Relaxed structures from a DFT study of these cases:
- an O vacancy with 2 N in place of 2 O beside it near the interface of amorphous Al2O3 on amorphous InGaZnO4
- an O vacancy near the interface of amorphous Al2O3 on amorphous InGaZnO4

They can include metastable forms and reference structures, such as a clean host or a free molecule. Learned potentials proposed many of the starting structures, and made any amorphous part.

A periodic cell (Al52Ga20In20N2O155Zn20, charge +5, net moment 1 μB), relaxed in HSE06:
269
Lattice="11 0 0 0 11 0 0 0 25.6374" pbc="T T T"
Ga 8.24 3.769 0.164
O 7.593 9.467 0.227
O 0.271 9.904 0.214
In 2.635 4.006 0.52
O 5.701 7.203 0.598
Zn 6.886 0.169 0.748
Zn 3.542 0.599 0.737
In 9.427 9.089 1.042
Ga 5.698 5.343 1.088
In 3.619 7.582 1.054
O 1.443 7.743 1.113
O 5.851 3.262 1.173
O 9.044 5.216 1.157
In 0.058 6.158 1.238
O 3.856 5.449 1.328
Zn 0.138 2.895 1.621
O 9.175 3.058 1.636
O 3.356 9.845 1.605
O 0.29 0.975 1.7
O 3.026 2.263 1.689
Zn 1.478 9.675 1.807
O 0.983 4.489 2.238
O 5.79 0.334 2.383
O 8.778 10.607 2.441
O 9.684 7.521 2.501
Ga 5.848 2.168 2.587
O 6.416 5.615 2.855
Zn 8.446 5.875 3.02
Ga 10.345 0.285 3.1
O 4.341 7.756 3.066
Ga 2.878 2.088 3.499
O 0.415 9.748 3.469
In 4.275 9.933 3.493
Zn 8.936 2.922 3.606
O 7.267 2.087 3.735
O 1.082 6.735 3.672
O 4.648 2.728 3.91
Ga 10.774 7.999 3.937
Zn 5.015 4.753 3.971
Ga 1.396 4.909 4.023
In 7.366 10.967 4.116
O 2.928 0.411 4.17
Zn 2.9 7.165 4.213
O 9.38 4.622 4.3
In 6.029 7.405 4.291
O 10.168 1.509 4.463
O 1.693 3.062 4.471
O 6.014 9.461 4.5
O 3.251 5.248 4.621
O 7.924 6.953 4.954
Zn 1.617 10.229 5.013
O 2.966 8.869 5.097
O 8.785 10.135 5.427
Ga 5.674 2.5 5.55
O 6.181 4.288 5.542
O 10.651 8.18 5.724
Zn 0.211 3.064 5.781
O 6.614 1.012 5.931
O 0.913 5.008 5.946
In 8.283 5.084 5.952
O 5.095 6.895 6.133
In 9.814 0.593 6.413
In 2.841 4.179 6.467
In 8.674 8.301 6.493
O 4.14 2.437 6.662
Zn 0.293 6.637 6.736
O 0.886 10.841 6.728
In 3.881 8.359 6.883
O 9.825 2.626 7.088
Zn 2.709 1.025 7.153
O 1.57 2.705 7.346
Zn 5.685 5.43 7.319
O 4.171 10.459 7.294
O 9.385 6.389 7.362
O 1.758 7.793 7.601
In 6.365 10.863 7.59
O 7.095 8.892 7.73
O 7.476 4.434 7.76
Ga 0.885 9.418 7.928
O 8.462 0.456 8.058
O 4.066 4.577 8.172
In 8.093 2.554 8.41
Ga 4.425 2.712 8.618
O 10.192 9.12 8.638
O 6.096 1.896 8.684
In 0.248 3.014 8.911
Zn 8.515 5.583 8.972
O 4.221 8.338 8.988
O 3.342 1.195 9.17
O 6.047 6.154 9.239
Ga 3.903 10.253 9.17
O 2.017 9.824 9.398
Zn 2.317 7.691 9.546
In 6.329 8.197 9.522
O 0.075 1.067 9.581
O 9.398 3.813 9.68
O 5.718 10.346 9.78
In 9.437 10.894 9.829
Ga 4.715 5.292 10.147
Ga 10.065 7.941 10.11
O 8.39 7.131 10.193
Zn 1.735 0.543 10.32
O 4.512 3.454 10.444
O 1.494 3.829 10.393
O 0.582 6.989 10.395
Zn 6.177 1.151 10.531
O 8.125 1.403 10.535
O 3.263 6.402 10.707
Ga 2.933 3.041 11.325
O 9.806 9.418 11.281
In 8.886 2.976 11.582
In 1.464 5.541 11.641
O 3.422 9.271 11.839
O 2.56 1.337 11.896
O 5.497 5.874 11.934
Zn 7.518 6.411 11.859
Ga 4.323 7.467 11.941
O 5.94 8.453 12.026
O 10.768 2.185 12.161
O 5.385 1.146 12.269
Zn 5.032 10.275 12.376
O 8.327 4.726 12.458
O 2.83 4.228 12.733
Ga 9.806 8.828 13.007
O 8.297 7.735 13.225
Ga 2.236 8.892 13.214
Zn 4.536 4.835 13.347
O 0.494 8.014 13.304
N 0.259 2.381 13.364
O 0.219 5.396 13.397
O 3.269 7.206 13.417
Ga 1.718 1.139 13.482
N 8.107 1.872 13.481
Ga 6.171 1.906 13.701
O 1.254 10.414 13.718
Ga 6.702 8.422 13.822
O 6.085 3.735 13.936
Al 7.752 4.344 14.053
O 6.299 10.178 14.14
Al 10.849 3.961 14.273
Al 0.505 6.743 14.521
O 9.54 9.873 14.497
In 9.29 0.883 14.915
O 9.228 3.771 14.95
O 3.009 9.12 15.014
O 7.424 5.705 15.089
O 4.173 5.625 15.326
Al 3.594 7.427 15.252
O 5.7 7.615 15.28
O 2.063 1.057 15.358
O 5.46 1.467 15.426
O 1.92 6.576 15.504
Al 1.837 10.3 15.544
O 10.16 7.118 15.603
O 0.822 4.082 15.74
Al 6.204 10.892 15.736
O 3.135 3.275 15.921
Al 5.82 5.751 15.927
Al 2.551 4.96 15.983
Al 9.817 8.884 15.951
Al 1.474 2.465 16.214
Al 8.576 6.484 16.218
O 7.859 0.209 16.332
O 10.569 1.895 16.268
O 8.196 8.265 16.393
O 0.37 9.681 16.39
Al 4.677 2.691 16.506
Al 9.617 3.394 16.767
O 5.757 4.098 16.823
O 5.479 9.744 16.828
Al 6.509 8.257 16.978
O 8.894 5.036 17.244
O 3.817 7.679 17.223
O 8.03 2.706 17.361
O 6.707 6.408 17.402
O 2.675 10.398 17.447
Al 7.249 4.255 17.73
O 2.427 5.18 17.761
Al 4.064 9.342 17.785
Al 7.891 1.044 17.892
O 4.261 1.835 18
O 1.57 2.405 18.011
Al 0.886 9.596 18.103
Al 2.694 6.839 18.326
Al 2.663 0.999 18.457
O 10.414 3.447 18.458
O 1.382 7.974 18.513
O 6.458 0.485 18.693
Al 1.153 4.317 18.699
O 6.736 8.49 18.742
O 10.203 9.095 18.673
O 9.382 0.783 18.794
Al 10.917 1.745 18.849
O 0.925 0.179 18.933
O 0.105 5.734 18.874
Al 7.205 6.799 19.199
Al 9.445 5.05 19.255
O 8.946 6.82 19.298
Al 10.698 7.432 19.301
O 7.489 4.711 19.395
Al 5.13 1.446 19.574
O 4.476 9.338 19.568
Al 6.347 9.927 19.834
Al 9.471 10.273 19.754
O 3.454 6.689 19.911
O 3.355 0.83 20.06
O 1.915 4.205 20.333
O 5.932 6.351 20.34
O 0.515 1.907 20.531
O 5.991 2.766 20.474
O 7.968 10.171 20.538
Al 4.837 7.732 20.708
Al 6.141 4.594 20.832
Al 0.977 0.16 20.86
O 5.58 0.298 20.941
O 9.807 4.666 20.948
O 2.018 9.714 20.88
O 0.106 7.437 21.008
Al 2.976 5.458 21.076
Al 3.744 10.317 21.08
O 10.415 10.412 21.171
O 6.186 8.765 21.408
Al 1.349 3.016 21.552
O 4.38 4.53 21.644
Al 1.627 8.154 21.803
Al 6.612 1.635 21.854
Al 0.074 5.768 21.856
O 3.643 8.334 21.956
O 1.861 6.294 22.145
O 8.263 2.338 22.247
Al 7.563 9.604 22.168
O 7.186 4.851 22.308
Al 8.863 4.193 22.397
O 1.012 0.431 22.63
O 2.707 2.441 22.551
O 0.501 4.033 22.664
O 3.865 10.918 22.831
O 7.021 0.116 23.046
Al 4.162 3.349 22.95
O 9.037 9.059 23.009
Al 10.571 10.217 22.952
O 9.78 5.933 23.083
O 5.612 2.357 23.16
O 0.723 8.809 23.286
Al 2.482 0.85 23.384
O 5.031 6.484 23.485
Al 4.172 7.96 23.603
Al 6.567 5.793 23.688
Al 9.299 7.452 23.783
Al 5.368 10.869 23.778
Al 8.676 1.685 23.859
O 9.963 0.51 24.201
O 9.318 3.557 24.167
O 7.595 7.16 24.19
O 5.414 9.145 24.21
Al 0.108 3.946 24.352
O 4.083 3.486 24.706
O 2.854 8.08 24.731
O 2.148 0.554 25.035
Al 1.061 8.383 25.018
Al 5.703 2.629 25.059
O 6.693 4.669 25.094
O 7.533 2 25.214
Al 6.585 8.233 25.178
O 5.221 0.816 25.282
O 0.539 2.558 25.314
O 1.011 5.127 25.269
O 10.274 7.623 25.263
Al 0.415 0.742 25.491
